Calculated properties

Task: estimate the AM05 result for ordered Ta0.75Nb0.25W0.25Mo0.75 (space group Cmm2) (+1% biaxial strain in the (001) plane).
Answer: computed band gap 0.00 eV

As measured, unstrained PbI2 (P-3m1) has a band gap of 2.4 eV.
Q: What does DFT (LDA) give for 2H-PbI2 (space group P-3m1) (-1.5% biaxial strain in the (0001) plane)?
A: The computed band gap is 2.05 eV.

Task: estimate the DFT (PBEsol) result for ordered Ba0.5Ca0.5ZrO3 (space group P4/mmm).
Answer: computed band gap 3.22 eV

Q: What does HSEsol give for BiAlO3 (space group I4/mcm)?
A: The computed band gap is 2.55 eV.

Task: estimate the DFT (PBE) result for ordered PbS0.4Se0.4Te0.2 (space group I4mm).
Answer: computed band gap 0.34 eV

Task: estimate the DFT (LDA) result for ordered In0.5Ga0.5Se (space group I222).
Answer: computed band gap 0.00 eV

Task: estimate the hybrid DFT (HSE06) result for Na6SbBi (space group P-6m2) (-0.5% uniaxial strain along [1-100]).
Answer: computed band gap 0.47 eV

Task: estimate the DFT (PBE) result for ordered Na0.5Li1.5CO3 (space group C2/m) (at 4 GPa).
Answer: computed band gap 4.60 eV